Calculated properties

Zr4Cu2In5(100) surface in C2/m; DFT (r2SCAN); ΔE_ads of undissociated H2 at the r²SCAN level -0.17 eV